With rev-vdW-DF2, we obtain for ordered Sn0.5Si0.5SF (Pmn21, orthorhombic) a ΔH_f of -1.47 eV atom⁻¹.